When gaseous SiCl3(O2CH) (name: trichloro(formato)silane) is calculated with G0W0@ωB97X-D3(BJ)//ωB97X-D3(BJ), the binding energy of occupied level 1 (counted from the highest, with levels of like energy grouped) is 11.8 eV, the binding energy of occupied level 2 (counted from the highest, with levels of like energy grouped) is 12.2 eV, the binding energy of occupied level 3 (counted from the highest, with levels of like energy grouped) is 12.4 eV, the binding energy of occupied level 4 (counted from the highest, with levels of like energy grouped) is 12.5 eV, the binding energy of occupied level 5 (counted from the highest, with levels of like energy grouped) is 13.1 eV and the binding energy of occupied level 6 (counted from the highest, with levels of like energy grouped) is 13.2 eV. We ran G0W0@ωB97X-D3(BJ)//ωB97X-D3(BJ) on gaseous Mo(iPrCp)2 (name: bis(isopropylcyclopentadienyl)molybdenum) (remark: not checked against measurements) and found that its binding energy of occupied level 1 (counted from the highest, with levels of like energy grouped) is 5.6 eV, its binding energy of occupied level 2 (counted from the highest, with levels of like energy grouped) is 6.4 eV, its binding energy of occupied level 3 (counted from the highest, with levels of like energy grouped) is 6.6 eV, its binding energy of occupied level 4 (counted from the highest, with levels of like energy grouped) is 6.7 eV, its binding energy of occupied level 5 (counted from the highest, with levels of like energy grouped) is 8.1 eV and its binding energy of occupied level 6 (counted from the highest, with levels of like energy grouped) is 8.3 eV. We ran G0W0@ωB97X-D3(BJ)//ωB97X-D3(BJ) on gaseous SiMe3(OPh) (name: trimethyl(phenoxy)silane) and found that its binding energy of occupied level 1 (counted from the highest, with levels of like energy grouped) is 8.6 eV, its binding energy of occupied level 2 (counted from the highest, with levels of like energy grouped) is 9.2 eV, its binding energy of occupied level 3 (counted from the highest, with levels of like energy grouped) is 10.4 eV, its binding energy of occupied level 4 (counted from the highest, with levels of like energy grouped) is 11.0 eV, its binding energy of occupied level 5 (counted from the highest, with levels of like energy grouped) is 11.6 eV and its binding energy of occupied level 6 (counted from the highest, with levels of like energy grouped) is 12.1 eV. When gaseous GeF4(NHMe2) (name: (dimethylamine)tetrafluorogermanium) is calculated with G0W0@ωB97X-D3(BJ)//ωB97X-D3(BJ), the binding energy of occupied level 1 (counted from the highest, with levels of like energy grouped) is 12.4 eV, the binding energy of occupied level 2 (counted from the highest, with levels of like energy grouped) is 13.9 eV, the binding energy of occupied level 3 (counted from the highest, with levels of like energy grouped) is 14.4 eV, the binding energy of occupied level 4 (counted from the highest, with levels of like energy grouped) is 14.5 eV, the binding energy of occupied level 5 (counted from the highest, with levels of like energy grouped) is 14.8 eV and the binding energy of occupied level 6 (counted from the highest, with levels of like energy grouped) is 14.9 eV. When gaseous CoCl2(C2H4) (name: dichloro(ethylene)cobalt) is calculated with G0W0@ωB97X-D3(BJ)//ωB97X-D3(BJ) (remark: not checked against measurements), the binding energy of occupied level 1 (counted from the highest, with levels of like energy grouped) is 10.2 eV, the binding energy of occupied level 2 (counted from the highest, with levels of like energy grouped) is 10.5 eV, the binding energy of occupied level 3 (counted from the highest, with levels of like energy grouped) is 10.7 eV, the binding energy of occupied level 4 (counted from the highest, with levels of like energy grouped) is 10.8 eV, the binding energy of occupied level 5 (counted from the highest, with levels of like energy grouped) is 11.3 eV and the binding energy of occupied level 6 (counted from the highest, with levels of like energy grouped) is 11.5 eV. When gaseous AsS (name: arsenic monosulfide) is calculated with G0W0@ωB97X-D3(BJ)//ωB97X-D3(BJ) (remark: not checked against measurements), the binding energy of occupied level 1 (counted from the highest, with levels of like energy grouped) is 7.9 eV, the binding energy of occupied level 2 (counted from the highest, with levels of like energy grouped) is 10.5 eV, the binding energy of occupied level 3 (counted from the highest, with levels of like energy grouped) is 11.1 eV, the binding energy of occupied level 4 (counted from the highest, with levels of like energy grouped) is 11.5 eV, the binding energy of occupied level 5 (counted from the highest, with levels of like energy grouped) is 11.5 eV and the binding energy of occupied level 6 (counted from the highest, with levels of like energy grouped) is 11.9 eV. We ran G0W0@ωB97X-D3(BJ)//ωB97X-D3(BJ) on gaseous TiH3(SH) (name: trihydrido(sulfanyl)titanium) (remark: not checked against measurements) and found that its binding energy of occupied level 1 (counted from the highest, with levels of like energy grouped) is 10.6 eV, its binding energy of occupied level 2 (counted from the highest, with levels of like energy grouped) is 11.3 eV, its binding energy of occupied level 3 (counted from the highest, with levels of like energy grouped) is 11.3 eV, its binding energy of occupied level 4 (counted from the highest, with levels of like energy grouped) is 12.2 eV, its binding energy of occupied level 5 (counted from the highest, with levels of like energy grouped) is 14.5 eV and its binding energy of occupied level 6 (counted from the highest, with levels of like energy grouped) is 22.4 eV. We ran G0W0@ωB97X-D3(BJ)//ωB97X-D3(BJ) on gaseous SiF2(NCO) (name: difluoro(isocyanato)silicon) (remark: not checked against measurements) and found that its binding energy of occupied level 1 (counted from the highest, with levels of like energy grouped) is 10.1 eV, its binding energy of occupied level 2 (counted from the highest, with levels of like energy grouped) is 12.3 eV, its binding energy of occupied level 3 (counted from the highest, with levels of like energy grouped) is 12.6 eV, its binding energy of occupied level 4 (counted from the highest, with levels of like energy grouped) is 13.0 eV, its binding energy of occupied level 5 (counted from the highest, with levels of like energy grouped) is 16.0 eV and its binding energy of occupied level 6 (counted from the highest, with levels of like energy grouped) is 16.4 eV. When gaseous Fe(chd)(CO)3 (name: tricarbonyl(1,3-cyclohexadiene)iron) is calculated with G0W0@ωB97X-D3(BJ)//ωB97X-D3(BJ) (remark: not checked against measurements), the binding energy of occupied level 1 (counted from the highest, with levels of like energy grouped) is 8.0 eV, the binding energy of occupied level 2 (counted from the highest, with levels of like energy grouped) is 8.4 eV, the binding energy of occupied level 3 (counted from the highest, with levels of like energy grouped) is 8.6 eV, the binding energy of occupied level 4 (counted from the highest, with levels of like energy grouped) is 8.8 eV, the binding energy of occupied level 5 (counted from the highest, with levels of like energy grouped) is 9.0 eV and the binding energy of occupied level 6 (counted from the highest, with levels of like energy grouped) is 11.2 eV. When gaseous InMe(OSiH3) (name: methyl(siloxo)indium) is calculated with G0W0@ωB97X-D3(BJ)//ωB97X-D3(BJ) (remark: not checked against measurements), the binding energy of occupied level 1 (counted from the highest, with levels of like energy grouped) is 8.0 eV, the binding energy of occupied level 2 (counted from the highest, with levels of like energy grouped) is 10.4 eV, the binding energy of occupied level 3 (counted from the highest, with levels of like energy grouped) is 10.6 eV, the binding energy of occupied level 4 (counted from the highest, with levels of like energy grouped) is 10.8 eV, the binding energy of occupied level 5 (counted from the highest, with levels of like energy grouped) is 11.0 eV and the binding energy of occupied level 6 (counted from the highest, with levels of like energy grouped) is 11.6 eV. When gaseous WO2I (name: iododioxotungsten) is calculated with G0W0@ωB97X-D3(BJ)//ωB97X-D3(BJ) (remark: not checked against measurements), the binding energy of occupied level 1 (counted from the highest, with levels of like energy grouped) is 9.7 eV, the binding energy of occupied level 2 (counted from the highest, with levels of like energy grouped) is 10.9 eV, the binding energy of occupied level 3 (counted from the highest, with levels of like energy grouped) is 11.1 eV, the binding energy of occupied level 4 (counted from the highest, with levels of like energy grouped) is 11.8 eV, the binding energy of occupied level 5 (counted from the highest, with levels of like energy grouped) is 11.9 eV and the binding energy of occupied level 6 (counted from the highest, with levels of like energy grouped) is 12.1 eV. We ran G0W0@ωB97X-D3(BJ)//ωB97X-D3(BJ) on gaseous Ti(MeCp)F3 (name: trifluoro(methylcyclopentadienyl)titanium) (remark: not checked against measurements) and found that its binding energy of occupied level 1 (counted from the highest, with levels of like energy grouped) is 9.7 eV, its binding energy of occupied level 2 (counted from the highest, with levels of like energy grouped) is 9.9 eV, its binding energy of occupied level 3 (counted from the highest, with levels of like energy grouped) is 13.3 eV, its binding energy of occupied level 4 (counted from the highest, with levels of like energy grouped) is 13.7 eV, its binding energy of occupied level 5 (counted from the highest, with levels of like energy grouped) is 13.7 eV and its binding energy of occupied level 6 (counted from the highest, with levels of like energy grouped) is 13.8 eV. We ran G0W0@ωB97X-D3(BJ)//ωB97X-D3(BJ) on gaseous HfBr(NMe2)3 (name: bromotris(dimethylamido)hafnium) (remark: not checked against measurements) and found that its binding energy of occupied level 1 (counted from the highest, with levels of like energy grouped) is 8.5 eV, its binding energy of occupied level 2 (counted from the highest, with levels of like energy grouped) is 10.1 eV, its binding energy of occupied level 3 (counted from the highest, with levels of like energy grouped) is 10.8 eV, its binding energy of occupied level 4 (counted from the highest, with levels of like energy grouped) is 11.4 eV, its binding energy of occupied level 5 (counted from the highest, with levels of like energy grouped) is 11.5 eV and its binding energy of occupied level 6 (counted from the highest, with levels of like energy grouped) is 13.2 eV. We ran G0W0@ωB97X-D3(BJ)//ωB97X-D3(BJ) on gaseous AsO (name: arsenic monoxide) (remark: not checked against measurements) and found that its binding energy of occupied level 1 (counted from the highest, with levels of like energy grouped) is 8.3 eV, its binding energy of occupied level 2 (counted from the highest, with levels of like energy grouped) is 12.0 eV, its binding energy of occupied level 3 (counted from the highest, with levels of like energy grouped) is 12.7 eV, its binding energy of occupied level 4 (counted from the highest, with levels of like energy grouped) is 13.2 eV, its binding energy of occupied level 5 (counted from the highest, with levels of like energy grouped) is 17.9 eV and its binding energy of occupied level 6 (counted from the highest, with levels of like energy grouped) is 18.8 eV. We ran G0W0@ωB97X-D3(BJ)//ωB97X-D3(BJ) on gaseous SOF3 (name: trifluorooxosulfur) (remark: not checked against measurements) and found that its binding energy of occupied level 1 (counted from the highest, with levels of like energy grouped) is 11.8 eV, its binding energy of occupied level 2 (counted from the highest, with levels of like energy grouped) is 14.0 eV, its binding energy of occupied level 3 (counted from the highest, with levels of like energy grouped) is 14.4 eV, its binding energy of occupied level 4 (counted from the highest, with levels of like energy grouped) is 14.9 eV, its binding energy of occupied level 5 (counted from the highest, with levels of like energy grouped) is 16.1 eV and its binding energy of occupied level 6 (counted from the highest, with levels of like energy grouped) is 16.5 eV. We ran G0W0@ωB97X-D3(BJ)//ωB97X-D3(BJ) on gaseous MoO2(Me-amd)2 (name: bis(N,N'-dimethylacetamidinato)dioxomolybdenum) (remark: not checked against measurements) and found that its binding energy of occupied level 1 (counted from the highest, with levels of like energy grouped) is 8.1 eV, its binding energy of occupied level 2 (counted from the highest, with levels of like energy grouped) is 9.5 eV, its binding energy of occupied level 3 (counted from the highest, with levels of like energy grouped) is 9.9 eV, its binding energy of occupied level 4 (counted from the highest, with levels of like energy grouped) is 10.0 eV, its binding energy of occupied level 5 (counted from the highest, with levels of like energy grouped) is 10.6 eV and its binding energy of occupied level 6 (counted from the highest, with levels of like energy grouped) is 11.1 eV.